Simulation summary

1. monoclinic Ba2AgO3 (C2/m): r²SCAN+rVV10 (remark: the magnetic order is undecided) largest atom-resolved magnetic moment 0.35 μ_B, saturation magnetic polarisation Js 0.05 T, unsigned degree of spin polarisation at EF 28 %, min(E_non-FM) − EFM -1.3 meV per magnetic atom